Calculated properties

With TASK, we obtain for near-interface V_Si in a SiO2/Si0.75Ge0.25(110) stack (Si0.75Ge0.25 strained to Si) (distance into Si0.75Ge0.25 from interface 1: 6.7 Å, first coordination shell of 2 Ge and 2 Si) (remark: one site in one model; one charge is only metastable; the same calculation in HSE06 missed its lab check) an energy of the +1/0 transition level relative to the valence-band edge of Si0.75Ge0.25 of -0.50 eV and an energy of the -2/-3 transition level relative to the valence-band edge of Si0.75Ge0.25 of 1.24 eV.